{"formula": "hP12-WB₂", "case": "C_B (site 1 of 3), 1/32 substitution", "xc": "PBE", "remark": "doubtful: it includes the strain energy of another functional's geometry", "substitution energy [eV]": 1.79}
{"formula": "Al4Se3S", "sg": "P3m1", "case": "Cd substituting for Al (site 2 of 4), under +3% of biaxial strain in the (0001) plane, 1 in 16", "xc": "LDA", "remark": "doubtful: it includes the strain energy of another functional's geometry", "substitution energy [eV]": 1.24}
{"formula": "LiSbSe2", "case": "Bi substituting for Se (6-fold site) in a sheet, 1 in 16", "xc": "PET-MAD-S 1.6 (machine-learned potential)", "substitution energy [eV]": 2.23}
{"formula": "alpha-Li₃N", "case": "Pb_Li (6-fold site), 1/24 substitution", "xc": "LDA", "remark": "doubtful: it includes the strain energy of another functional's geometry", "substitution energy [eV]": 2.19}
{"formula": "monoclinic Ni₅FeO₆", "sg": "C2/m", "case": "Cu_Ni (site 1 of 3), 1/10 substitution", "xc": "PBE", "remark": "not the ground state; doubtful", "substitution energy [eV]": -0.06}
{"formula": "RuAl2", "sg": "I4/mmm", "case": "Fe substituting for Ru, under -0.5% of biaxial strain in the (001) plane, 1 in 9", "xc": "TPSS", "remark": "doubtful: it includes the strain energy of another functional's geometry", "substitution energy [eV]": 1.01}
{"formula": "Ga3As2Sb", "sg": "P3m1", "case": "S substituting for Sb (site 2 of 2), 1 in 6", "xc": "PBE+D3", "remark": "doubtful: it includes the strain energy of another functional's geometry", "substitution energy [eV]": -0.78}
{"formula": "GaAl4P5", "sg": "I-4", "case": "Se substituting for P (next to 4 Al), 1 in 15", "xc": "PBEsol", "substitution energy [eV]": 0.50}
{"formula": "tetragonal Al₂Ni", "sg": "I4/mmm", "case": "Ga_Al, 1/18 substitution", "xc": "PBEsol", "substitution energy [eV]": 0.16}
{"formula": "monoclinic Al₄Cu₃", "sg": "C2/m", "case": "B_Al (next to 5 Al and 7 Cu), 1/20 substitution", "xc": "PET-OMat-S (machine-learned potential)", "substitution energy [eV]": 1.78}
{"formula": "pyrochlore Y₂Ge₂O₇", "case": "Bi_Ge, 1/8 substitution", "xc": "PBEsol", "remark": "doubtful: it includes the strain energy of another functional's geometry", "substitution energy [eV]": 3.76}
{"formula": "rhombohedral Ti₂CN", "sg": "R3̄m", "case": "B_N, 1/7 substitution", "xc": "PBE", "remark": "doubtful: it includes the strain energy of another functional's geometry", "substitution energy [eV]": 2.65}
{"formula": "hexagonal Zn₂SSe", "sg": "P6₃mc", "case": "P_S, 1/8 substitution", "xc": "PBE", "substitution energy [eV]": 2.08}
{"formula": "rhombohedral GaInZn₃O₆", "sg": "R3m", "case": "Ge_In, 1/4 substitution", "xc": "PET-OMat-S (machine-learned potential)", "substitution energy [eV]": 0.95}
{"formula": "magnesite (MgCO3)", "sg": "R-3c", "case": "N substituting for O, 1 in 18", "xc": "vdW-DF-cx", "remark": "doubtful: it includes the strain energy of another functional's geometry", "substitution energy [eV]": 4.32}
{"formula": "trigonal Nb₂HfCN₂", "sg": "P3̄m1", "case": "Zr_Hf, 1/4 substitution", "xc": "PBEsol", "substitution energy [eV]": 0.01}